hybrid DFT (HSE06) run on ZnIn2SnSb4 (No. 121) finished: computed direct gap E_g^dir = 0.41 eV, computed band gap with SOC = 0.15 eV, computed minimum direct band gap with spin-orbit coupling = 0.15 eV
r²SCAN shifted to the HSE06 gap run on La3PuO7 (No. 63) finished: refractive index n (λ → ∞) = 2.03, ε_inf = 4.13, index of refraction at 589 nm = 2.08, double refraction at long wavelengths = 0.052, 589 nm birefringence = 0.049, Abbe value = 28
r²SCAN+rVV10 run on SrSnSe2 (No. 31) finished: electron mass parallel to the c-axis = 0.13 m₀, a-axis electron effective mass = 0.27 m₀, m_e* along b = 10 m₀
DFT (r2SCAN) run on Zr2Au3Ga (No. 69) finished: width of the photon-energy range with hyperbolic dispersion = 0.00 eV, ⟨ε_2^inter⟩ (800–2500 nm) = 29
DFT (r2SCAN) run on ordered CaIn0.8Al0.2 (No. 123) finished: ε_2 at 3 eV excluding the intraband (Drude) term = 8.2, ε_2 at 5 eV excluding the intraband (Drude) term = 5.2
r²SCAN shifted to the HSE06 gap + SOC run on BaPb2Se3 (No. 71) finished: refractive index n_a at 589 nm = 4.22, refractive index n_b at 589 nm = 4.33, refractive index at 589 nm for light polarized along c = 3.95
DFT (r2SCAN) run on LaY2Ni3In3 (Amm2) finished: ε_2 at 0.5 eV excluding the intraband (Drude) term = 62, ε_2 at 0.75 eV excluding the intraband (Drude) term = 32, ε_2 at 1 eV excluding the intraband (Drude) term = 30, ε_2 at 1.25 eV excluding the intraband (Drude) term = 22, ε_2 at 1.5 eV excluding the intraband (Drude) term = 23, ε_2 at 2 eV excluding the intraband (Drude) term = 22
hybrid DFT (HSE06) run on Ag8SF6 (No. 148) finished: computed direct gap E_g^dir = 1.28 eV, computed band gap with SOC = 1.08 eV
DFT (r2SCAN) run on BaSr2IrO5 (No. 71) finished: formation energy from the elements = -2.37 eV/atom
DFT (r2SCAN) run on Ag12ZnAl3 (No. 123) finished: ε_2 at 3 eV excluding the intraband (Drude) term = 6.2, ε_2 at 5 eV excluding the intraband (Drude) term = 4.1
r²SCAN+rVV10 run on SrPbCl4 (No. 141) finished: computed minimum direct band gap with spin-orbit coupling = 3.94 eV
r²SCAN+rVV10 run on Tl4MgU3Te8 (No. 166) finished: 5s orbital population per Te atom (occupied states) = 1.7, Te 5s-band center vs. E_F (occupied states) = -11.15 eV, 5p orbital population per Te atom (occupied states) = 4.4, Te 5p-band center vs. E_F (occupied states) = -2.67 eV
DFT (r2SCAN) run on Ac5Bi2O10Cl (No. 12) finished: formation energy relative to the convex hull = 0.0 meV per atom, E_coh = 5.88 eV/atom, crystal density = 8.25 g/cm3, formation energy with SOC = -2.953 eV/atom
DFT (r2SCAN) run on BaPdF4 (No. 140) finished: conduction-band effective mass = 2.20 m₀
r²SCAN+U run on LiMnTiO4 (C2/c) finished: conduction-band effective mass = 2.40 m₀
DFT (r2SCAN) run on ZrCu2Cd (No. 225) finished: lightness in the CIE L*a*b* color space = 69, a* coordinate in CIELAB color space = 5, yellowness (b*) = -5, CIELAB chroma C* = 7